| Crystal | Space group | Theory | Remark | me* [m₀] |
|---|---|---|---|---|
| Lu2ZrTiO7 | Imma | optB88-vdW | - | 0.80 |
| B2Al3N5 | Imm2 | WC | - | 0.39 |
| orthorhombic BaSr3Ni2H8 | #38 | r²SCAN | doubtful: the gap is so narrow that the bands may be inverted | 0.27 |
| MgCd3Zn2Te2Se4 | Cm | PBEsol | - | 0.09 |
| rhombohedral BaSrTe2 | #160 | PBEsol+D3(BJ) | - | 0.45 |
| rhombohedral Rb2AuCl | #166 | r²SCAN+D3(BJ) | - | 0.44 |
| orthorhombic Ca4BiAsO | #63 | EV93 | - | 0.26 |
| KNaTeBr6 | P312 | LDA | doubtful | 1.79 |
| trigonal InAlBP3 | #156 | r²SCAN | - | 0.22 |
| tetragonal BaCa3Se4 | #123 | EV93 | doubtful | 0.46 |
| tetragonal RbKCaH4 | #107 | HSE12s | - | 0.78 |
| K2Sc2TeSeS2 | Cm | TASK | doubtful | 0.89 |